Computed values

## cubic Y₂O₃, Alᵢ defect, in the lowest form on its migration path
r2SCAN meta-GGA results
remark: not checked against measurements
lowest diagonal component of the elastic dipole tensor in its principal axes, for charge state +3 and a Fermi level at the valence band edge (positive if it swells the crystal): 13.5 eV
median eigenvalue of Pij for q = +3 and EF = Ev (positive = lattice expansion): 14.8 eV
maximum principal elastic dipole, charge +3, EF − E_VBM = 0 (positive for expansion): 17.8 eV

## Si, Fe_Si defect, charge +1, spin 3/2, about Cs symmetry, nucleus: Si with 3 Si at 2.33 to 2.37 Å and 1 Fe at 2.36 Å, 2.36 Å from the atom with the most spin
PBEsol on HSE06 geometries results
remark: not fully relaxed; another electronic state than HSE06's; may be spin-contaminated; not a gapped ground state in this method; sensitive to the k-mesh; the isotropic part lacks core polarization
isotropic part of the ²⁹Si hyperfine tensor: -2.11 MHz
anisotropic part b of the silicon-29 hyperfine interaction (where A∥ = a + 2b): -4.48 MHz